When WMo3S8 (space group Pmm2) is calculated with r²SCAN+D3(BJ), the formation enthalpy is -1.0 eV per atom.
When an atomically thin sheet of Sn3CdO4 (uniaxial strain of -2% in the sheet plane, transverse to the shortest primitive vector) is calculated with PBEsol (remark: doubtful), the CBM effective mass is 2.58 mₑ.
When CrW2O9 (space group #123) (lattice parameters set to W2MoO9 values) is calculated with PBEsol, the electronic DOS in a window of about ±0.4 eV centered on the Fermi energy is 0.397 states/eV per atom, the spin polarization near the Fermi level is -14.56 % and the largest on-site spin moment is 0.173 Bohr magnetons.
We ran MACE-MPA-0 (machine-learned potential) on CaAg2O2 (space group #15) and found that its Voigt–Reuss–Hill shear modulus is 10.88 GPa, its Hill-averaged Young's modulus is 29.73 GPa, its ν (Hill average) is 0.366, its polycrystalline P-wave velocity is 3.189 km s⁻¹, its vt (polycrystal) is 1.466 km s⁻¹ and its Debye temperature derived from elastic moduli is 184.7 K.
We ran PBEsol on VCuLa2O6 (space group #123) and found that its formation enthalpy is -2.6 eV per atom.
When Ti (space group Im-3m) is calculated with SevenNet-0 (machine-learned potential), the Voigt–Reuss–Hill shear modulus is 7.10 GPa, the Hill-averaged Young's modulus is 20.79 GPa, the elastic constant C11 is 97.01 GPa, the elastic constant C12 is 91.72 GPa and the elastic constant C44 is 13.41 GPa. Measurements on Ti (Im-3m) find a shear modulus of 15.3 GPa (β (bcc), 1273 K, average computed from measured single-crystal constants). Measurements on Ti (P63/mmc) find a Young's modulus of 105 GPa (293 K).
When CuMo2 (space group #164) is calculated with PBEsol, the volume per atom is 14 Å3/atom.
We ran PBE on LiCaAuAl (space group F-43m) and found that its formation enthalpy is -0.4 eV per atom.
When Al3Cu2Pt (space group #123) (shear strain of +2.25% between the [001] and [100] directions) is calculated with PBEsol, the electronic DOS in a window of about ±0.2 eV centered on the Fermi energy is 0.264 states/eV per atom, the strain energy Es is 1.913 meV/atom and the σ_shear is 2.082 GPa.
When Cd2CuMn (space group #123) is calculated with PBE, the cell length a is 3.096 Å, the unit cell dimension c is 7.195 Å, the ρ is 8.269 g/cm³, the average distance from each atom to its closest neighbor is 2.804 Å, the minimum first-shell coordination distance d_min of Mn is 2.893 Å and the maximum distance from Mn to its first-shell neighbors is 3.096 Å.
We ran PBE+D3(BJ) on WReS4 (space group #6) and found that its minimum first-shell coordination distance d_min of Re is 2.376 Å and its maximum distance from Re to its first-shell neighbors is 2.408 Å.
We ran r2SCAN on Nb3Ti2HfN6 (space group #12) (ε = +2% along [001], all other strain components zero) and found that its electronic DOS in a window of about ±0.4 eV centered on the Fermi energy is 0.421 states/eV per atom.